DFT results

With r2SCAN meta-GGA, we obtain for Ta3WAs4 [Cc] a W–neighbour distance averaged over the 8 closest atoms of 2.710 Å and a Ta–neighbour distance averaged over the 8 closest atoms of 2.724 Å.

With r2SCAN meta-GGA, we obtain for As8TaW7 [Cm, no. 8] a W–neighbour distance averaged over the 8 closest atoms of 2.667 Å and a Ta–neighbour distance averaged over the 8 closest atoms of 2.683 Å.